First-principles data

Calculations on MgC2 (P4_2/mnm) (+1.5% biaxial strain in the (100) plane) with DFT-PBEsol yield an energy relative to the unstrained cell of 1.048 meV/atom and a mean in-plane stress, positive in tension of 1.018 GPa. With DFT (r2SCAN), we obtain for MnZnGa4O8 (F-43m) (-1% biaxial strain in the (111) plane) a lattice constant a of 8.370 Å, a density of 5.974 g/cm³, a mean distance to the nearest neighbour of 1.983 Å, a shortest distance from Zn to its first shell of neighbours of 1.977 Å, a longest distance from Zn to its first shell of neighbours of 1.991 Å and a strain normal to the (111) plane of 0.760 %. Calculations on Sn13C (Imm2) with DFT (r2SCAN) yield a density of 5.764 g/cm³, a mean distance to the nearest neighbour of 2.660 Å, a lattice constant a of 4.474 Å, a lattice constant b of 31.61 Å, a lattice constant c of 6.337 Å and a mean distance from the Sn site to its first shell of neighbours of 2.786 Å. With r2SCAN+rVV10, we obtain for SnPb7Se4Te4 (Pm) (remark: doubtful) an electron effective mass of 0.14 electron masses. With DFT (LDA), we obtain for Sr2Mg2ZnAu3Ga4 (Cm) (remark: doubtful: it includes the strain energy of another functional's geometry) a formation energy of -0.56 eV per atom. Calculations on BiSbSeTe2 (C2) with optB88-vdW yield a volume of 33.6 Å³ per atom. With r2SCAN+SOC, we obtain for Y5Zr3N8 (R-3m) a density of states within about 0.4 eV of the Fermi level of 0.210 states/eV per atom. With HSE06+BSE, we obtain for In3VO7 (R3m) (+2% biaxial strain in the (0001) plane, other dimensions held) a binding energy of the lowest direct exciton of 1.237 eV, an energy of the lowest bright exciton of 3.384 eV and a refractive index at 589 nm with excitons of 2.061.